Computed values

Calculations on an O vacancy near the interface of monoclinic ZrO2(001) on amorphous SiO2 (4.6 Å into the amorphous SiO2 from interface 2, at a site bonded to 2 Si) with HISS (remark: one site in one model; a metastable level in HSE06; not converged with the cell's size; the same calculation in HSE06 missed its lab check) yield a height of the +2/+1 charge-state transition level above the valence band maximum of monoclinic ZrO2 of 3.70 eV.